With r2SCAN meta-GGA, we obtain for Na<sub>2</sub>CS<sub>3</sub> (space group P-62m, #189) a mass per unit volume of 2.05 g/cm³, an E<sub>hull</sub> (compound itself excluded from the hull) of 143 meV atom⁻¹ and a cohesive energy E<sub>c</sub> of 3.65 eV atom⁻¹.